Compound, Space group, Case, Method, Result
In6N2P3As, "Cm, No. 8", "neutral phosphorus vacancy defect (VP) (site 1 of 2), 36-atom cell, from the pure elements", r²SCAN, ΔEf 1.90 eV
Nb2Mg3O8, "C2/m, No. 12", "chlorine incorporated on the oxygen sublattice (ClO) (next to 1 Nb), 1 in 16", PBEsol, total spin magnetic moment of the cell 1 Bohr magnetons
GaRbP, "C2/m, No. 12", "(0 1 0) surface plane, 5.9 Å film", HSE06, mean NN distance 2.626 Å; geometric slab thickness excluding atomic radii 5.224 Å; smallest interatomic separation 2.263 Å
SrRhCoAs2, I-4m2, "(100) surface, 7.8 Å film", PBEsol, surface formation energy 1.02 J/m²